Computed values

r2SCAN predicts that orthorhombic Ga2Hf3Ta in Fmm2 (remark: +1.90 eV on another face) has a hydrogen adsorption energy minus nitrogen adsorption energy with the r2SCAN meta-GGA functional of 2.43 eV.
r2SCAN gives cubic Be2IrTi in Fm-3m (remark: +2.30 eV and +1.67 eV on other faces) a hydrogen adsorption energy minus nitrogen adsorption energy with the r2SCAN meta-GGA functional of 1.482 eV.